Compound, Symmetry, Method, Magnetization M [μB per atom]
Ca11LaCd10As9Se9, Cm, r2SCAN+rVV10, 0.00